Computed values

Compound; Space group; Method; Remark; Net moment [μB per atom]
WTiO5; Cc; r2SCAN meta-GGA; -; 0.00
K15N16O16ClF32; Cm; r2SCANh; -; 0.00
SnHfRh2; I4/mmm; r2SCAN meta-GGA; -; 0.00
AlZn2PN4; Pc; HSE06 hybrid DFT; -; 0.00
Ba2SbF; R-3m; r2SCAN+rVV10; -; 0.00
chromium(III) tetraphosphate (Cr2P4O13); P21/c; r2SCAN+U; the magnetic order is undecided; 0.16
Ir4Ru; I4/m; r2SCAN meta-GGA; -; 0.00
Li2BaGe2N4; P4/m; r2SCANh; -; 0.00